Calculated properties

Task: estimate the PBEsol result for the band of the bend of CH bonded to two C and Hf (the highest in wavenumber of 4 such; 2 modes per cell) at the reacting site after the step O-H* + Hf(MeCp)2Me(OMe) → O-Hf(MeCp)2Me* + MeOH on (101)-oriented alpha-cristobalite SiO$_2$ with 4.9 Q3 Si-OH surface sites per nm² (1.6 nm² cell) (remark: not checked against measurements; the product may have lower forms; rough, from few k-points).
Answer: sum of the two in-plane components of the infrared intensity per cell 4.3 km/mol

Q: What does PBEsol give for the band of the bend of NH bonded to two Si (2 modes per cell) at the reacting site before the step N-H* + Si(nPr)Cl3 → N-Si(nPr)Cl2* + HCl on β-Si3N4(0001) with 6.0 NH2 and 6.0 NH per nm² (1.5 nm² cell) (remark: not checked against measurements)?
A: The IR band intensity per simulation cell (electric field along the surface normal) is 20 km/mol.